Computed values

At the DFT-r2SCAN level, the (Cl(O)–Mg(Zr)) defect complex in m-zirconia (charge +3, on the O site with 3 Zr at 2.05 to 2.16 Å) shows a Bader charge of O (one atom 1.3 Å from the defect's centre) of -0.95 e, a Bader charge of O (one atom 1.7 Å from the defect's centre) of -0.93 e, a Bader charge of O (one atom 2.4 Å from the defect's centre) of -1.42 e, a Bader charge of O (mean over 2 atoms 2.7 Å from the defect's centre) of -1.38 e, a Bader charge of O (one atom 2.8 Å from the defect's centre) of -1.38 e and a Bader charge of Zr (one atom 3.0 Å from the defect's centre) of 2.61 e.
At the r2SCAN on r2SCAN+rVV10 geometries level, a surface O atom (bonded to H and Hf, and to Sn of the adsorbate; 0.1 Å below the adsorbate-free surface's top heavy atom; one of 2 alike) beside the adsorbed product of the step O-H* + Sn(NMe2)4 → O-Sn(NMe2)3* + HNMe2 on hydroxylated monoclinic HfO2(-111), with 2.3 terminal OH, 2.3 bridging OH and 2.3 H2O per nm² (coverage 0.76 per nm²) (remark: the product may have lower forms) shows a Bader charge of O (ground state) of -1.29 e, a Bader charge of O (with the core hole, counting its charge) of -0.99 e and a range of the initial-state O 1s shifts over the like atoms (highest less lowest) of 0.07 eV.
At the DFT-r2SCAN level, the (F(O)–Zr(Al)) defect complex in α-alumina (R-3c) (charge -2) shows a Bader charge of O (mean over 2 atoms 2.7 Å from the defect's centre) of -1.67 e, a Bader charge of Al (one atom 2.7 Å from the defect's centre) of 2.52 e, a Bader charge of O (mean over 2 atoms 3.1 Å from the defect's centre, the lower in value of 2 sorts there) of -1.69 e, a Bader charge of O (one atom 3.1 Å from the defect's centre, the higher in value of 2 sorts there) of -1.60 e, a Bader charge of O (one atom 3.2 Å from the defect's centre) of -1.70 e and a Bader charge of O (one atom 3.4 Å from the defect's centre) of -1.64 e.
At the DFT-r2SCAN level, the (N(O)–Y(Zr)) defect complex in HZO (HfZrO4) (Pc) (polar orthorhombic phase, Hf and Zr in alternate (001) planes, charge +2, on the O site with 2 Hf at 2.04 to 2.13 Å and 1 Zr at 2.17 Å) shows a Bader charge of O (one atom 2.8 Å from the defect's centre, the lower in value of 2 sorts there) of -1.35 e, a Bader charge of O (one atom 2.8 Å from the defect's centre, the higher in value of 2 sorts there) of -0.91 e, a Bader charge of O (mean over 2 atoms 2.9 Å from the defect's centre) of -1.33 e, a Bader charge of O (one atom 3.2 Å from the defect's centre) of -1.34 e, a Bader charge of O (one atom 3.3 Å from the defect's centre) of -1.31 e and a Bader charge of O (one atom 3.6 Å from the defect's centre) of -1.35 e.